First-principles data

With optB88-vdW, we obtain for a (11-20) slab of hexagonal In2Rh4LaCa in P-6m2 (film thickness 9.1 Å) a density of states N(E) averaged over approximately EF ± 0.2 eV of 0.908 states/eV per atom.
Calculations on a Sn_Sb center (site 3 of 3) in tetragonal Ga7As2Sb5 in I-4m2 (1 out of 10) with MACE-MPA-0 (machine-learned potential) yield a substitution energy E_sub of 0.52 eV.
Calculations on a (110) slab of tetragonal Al2Ru3Ta in P4/mmm (film thickness 4.3 Å) with PBEsol yield a vacuum work function of 4.75 eV.
Calculations on VGeO4 in I41md with r2SCAN yield a net magnetic moment μ of 0.17 μ_B/atom.
With HSE06+D3, we obtain for monoclinic As2OSeS in C2/m a calculated density of 4.548 g/cm3, an avg. NN distance rNN of 2.097 Å, an a-axis lattice constant of 10.82 Å, a b lattice parameter of 3.884 Å, a c lattice constant of 9.826 Å and an angle between the a and c axes of the conventional cell of 101.7 deg.
With r2SCAN, we obtain for a Cd_Al center in orthorhombic AlGaPAs in Pmm2 (1 out of 8) an a-axis lattice constant of 3.943 Å, a b lattice parameter of 3.959 Å, a c lattice constant of 5.591 Å, an average distance from the impurity site to the 4 nearest atoms of 2.553 Å and a relative change in volume per atom of 1.238 %.
Calculations on a neutral V_La center in tetragonal Al4Y5La in P4/mmm (supercell size: 40 atoms) with r2SCAN+SOC yield a density of states N(E) averaged over approximately EF ± 0.4 eV of 0.663 states/eV per atom.
With LDA, we obtain for a neutral V_Sc center in tetragonal Ga10NiCoSc2 in P4/mmm (supercell size: 28 atoms) a density of states N(E) averaged over approximately EF ± 0.4 eV of 0.359 states/eV per atom.